Task: estimate the ωB97M-V//r²SCAN+rVV10 result for the reaction EtOH → OEt* + H* (by O-H scission, opening one of the surface's Si-O bonds; EtOH = ethanol) on amorphous SiO2 with 4.1 OH per nm² (1.45 nm² cell) (remark: not checked against measurements; one patch of a glass that a learned potential made; the slab has a lower form).
Answer: reaction energy (from the separated reactants to the adsorbed products) -0.81 eV